decomposition of adsorbed Ru(acac)3 to adsorbed Ru(acac)2 and adsorbed acetylacetonate on the ruthenium (0001) surface precovered with 13.2 aluminum atoms per square nanometer, 1.59 nm² cell, acac: acetylacetonate; harmonic transition-state theory on optB88-vdW//rev-vdW-DF2 (remark: the same calculation in rev-vdW-DF2 missed its lab check on clean surfaces' barriers; the surface itself rearranges; the search may have missed a lower arrangement of the layer; DFT didn't follow the whole path; may be too fast, as any rise to the separated fragments isn't counted); log10 of the forward rate coefficient in s⁻¹ at 200 °C: 9.6; log10 of the forward rate coefficient in s⁻¹ at 300 °C: 10.3; log10 of the forward rate coefficient in s⁻¹ at 400 °C: 10.8; log₁₀ of the surface reaction probability per collision from the gas phase at 300 °C: 0.0
BHOC(CH₃)(CHC(CH₃)(O))(a) → BOC(CH₃)(CHC(CH₃)(O))(a) + H(a) on rhodium(100); harmonic transition-state theory on optB88-vdW//rev-vdW-DF2 (remark: the same calculation in rev-vdW-DF2 missed its lab check on barriers; a bond is so stretched that an adsorbate may be little more than its pieces); log10 of the forward rate coefficient in s⁻¹ at 200 °C: 13.0; log10 of the forward rate coefficient in s⁻¹ at 300 °C: 13.1; log10 of the forward rate coefficient in s⁻¹ at 400 °C: 13.1
decomposition step of surface-bound cyclic C(CH₂CO)CHCHCHCH to cyclic C(CH₂C)CHCHCHCH plus adsorbed O on Ir(100); harmonic transition-state theory on optB88-vdW//rev-vdW-DF2 (remark: the same calculation in rev-vdW-DF2 missed its lab check on barriers); log10 of the forward rate coefficient in s⁻¹ at 200 °C: 4.0; log10 of the forward rate coefficient in s⁻¹ at 300 °C: 5.6; log10 of the forward rate coefficient in s⁻¹ at 400 °C: 6.7; base-10 logarithm of the per-site reverse rate constant in s⁻¹ at 300 °C and unit coverages: 5.5
reaction Mo(PhMe)2* → Mo(cyclo[C(CH2)CHCHCHCHCH])(PhMe)* + H* on Mo(110) precovered with 9.1 NH per nm², 1.75 nm² surface supercell; harmonic transition-state theory on RPBE//rev-vdW-DF2 (remark: the layer has a lower arrangement that the search missed; the barrier may be too high, as the path starts above the reactants' lowest state; the layer rearranges into a higher form than its reference, and a lower one may exist; may be too fast, as any rise to the separated fragments isn't counted; the reactant is unbound in this method, so this means little); log10 of the forward rate coefficient in s⁻¹ at 200 °C: 4.5; log10 of the forward rate coefficient in s⁻¹ at 300 °C: 6.0; log10 of the forward rate coefficient in s⁻¹ at 400 °C: 7.1